Simulation summary

Task: estimate the PET-OMat-S (machine-learned potential) result for monoclinic Sc2Fe2CoAl (space group C2/m, monoclinic).
Answer: bulk elastic modulus 106 GPa

Q: What does evGW@r²SCAN give for tetragonal ordered Sc0.5In0.5N (space group P-421m, tetragonal) (2 + 2 superlattice)?
A: The median optical transition energy is 6.798 eV.

Task: estimate the r²SCAN+D4 result for tetragonal MgSiAsP (space group P-4, tetragonal) (2 + 2 superlattice).
Answer: enthalpy of formation -0.47 eV per atom

Task: estimate the PET-MAD-S 1.6 (machine-learned potential) result for Hf2Ge (space group I4/mcm).
Answer: enthalpy of formation -0.72 eV per atom

Task: estimate the MACE-MPA-0 (machine-learned potential) result for monoclinic ordered Ru2Si0.5Ge0.5 (space group P21/c, monoclinic) (2 + 2 superlattice).
Answer: enthalpy of formation -0.25 eV per atom

Q: What does DFT-HSE06 give for tetragonal CrHfC2 (space group I41/amd, tetragonal)?
A: The magnetization M is 0.47 μB/atom.

Task: estimate the EAM (force field) result for Ta2Mo3W3 (space group Pmmn) (2 + 2 superlattice).
Answer: shear modulus (VRH average) 117.7 GPa, VRH Young's modulus 306.6 GPa, Hill-averaged Poisson ratio 0.303, longitudinal sound velocity v_l (polycrystalline) 5.209 km s⁻¹, transverse acoustic velocity v_T in polycrystalline form 2.770 km s⁻¹ and Debye temperature from elastic wave velocities 363.8 K

Q: What does DFT-HSE06 give for AlS (space group I4/mmm)?
A: The calculated bandgap is 1.23 eV.

Q: What does PET-MAD-S 1.6 (machine-learned potential) give for rhombohedral MgHf2 (space group R-3m, rhombohedral)?
A: The elastic stiffness constant C44 is 28.72 GPa, the largest normal-mode wavenumber at the simulation cell's Brillouin-zone center is 224.9 cm⁻¹, the Hill-averaged Poisson ratio is 0.291, the longitudinal sound velocity v_l (polycrystalline) is 3.488 km s⁻¹, the transverse acoustic velocity v_T in polycrystalline form is 1.895 km s⁻¹ and the Debye temperature from elastic wave velocities is 222.7 K.

Q: What does LAK give for trigonal Au2In3 (space group P-3m1, trigonal)?
A: The density of electronic states g(E) within roughly 0.4 eV on either side of the Fermi level is 0.348 states/eV per atom.

Task: estimate the DFT-PBEsol result for rhombohedral Y4C2SeS (space group R3m, rhombohedral) (1 + 1 superlattice) (remark: doubtful: the gap is so narrow that the bands may be inverted).
Answer: directionally averaged hole effective mass (harmonic mean) 0.593 mₑ

Task: estimate the DFT-r2SCAN result for tetragonal MoCoRhGa (space group P4/mmm, tetragonal) (2 + 2 superlattice).
Answer: magnetization M 0.29 μB/atom

Task: estimate the DFT (LDA) result for cubic MgCoNiIn (space group F-43m, cubic).
Answer: mean atomic volume 13.4 Å³/atom

Q: What does DFT-r2SCAN give for NbIrCo2 (space group Ama2)?
A: The mean atomic volume is 13.2 Å³/atom.

Task: estimate the HSE12 result for hexagonal SrCuP (space group P-6m2, hexagonal).
Answer: bulk elastic modulus 68 GPa

Q: What does SevenNet-0 (machine-learned potential) give for tetragonal CoPb2 (space group I4/mcm, tetragonal)?
A: The bulk elastic modulus is 70 GPa.

Task: estimate the SCAN result for tetragonal V2MnAl (space group P42/mmc, tetragonal) (remark: doubtful: it includes the strain energy of another functional's geometry).
Answer: enthalpy of formation -0.16 eV per atom

Task: estimate the DFT-HSE06 result for orthorhombic AlGaS2Te (space group Pmm2, orthorhombic) (2 + 2 superlattice).
Answer: photon energy at which the absorption coefficient reaches 10 μm⁻¹ 3.595 eV, R at 589 nm 17.95 %, refractive index at 589 nm 2.470, extinction coefficient κ (λ = 589 nm) 0.000, refractive index at 193 nm 2.719 and extinction coefficient κ (λ = 193 nm) 1.887

Q: What does DFT-r2SCAN give for orthorhombic MgLa2CN (space group Cmme, orthorhombic) (2 + 2 superlattice)?
A: The density of electronic states g(E) within roughly 0.4 eV on either side of the Fermi level is 0.435 states/eV per atom.

Q: What does DFT-PBEsol give for CoCuPtAl2 (space group Pmn21) (2 + 2 superlattice)?
A: The mean atomic volume is 13.0 Å³/atom.

Q: What does DFT-r2SCAN give for V3Al (space group Pm-3n)?
A: The mean atomic volume is 13.7 Å³/atom.

Task: estimate the SevenNet-l3i5 (machine-learned potential) result for cubic TiGaRuIr (space group F-43m, cubic) (1 + 1 superlattice).
Answer: bulk elastic modulus 234 GPa

Task: estimate the EAM (force field) result for tetragonal ordered Mo0.5W0.5 (space group P4/nmm, tetragonal) (4 + 4 superlattice).
Answer: shear modulus (VRH average) 139.0 GPa, VRH Young's modulus 359.2 GPa, Hill-averaged Poisson ratio 0.292, longitudinal sound velocity v_l (polycrystalline) 5.668 km s⁻¹, transverse acoustic velocity v_T in polycrystalline form 3.073 km s⁻¹ and Debye temperature from elastic wave velocities 407.0 K

Q: What does r²SCAN+rVV10 give for L12 MnNi3?
A: The calculated bandgap is 0.00 eV.
Experimentally, it has a band gap of 0 eV (ordered fcc, metallic, no gap).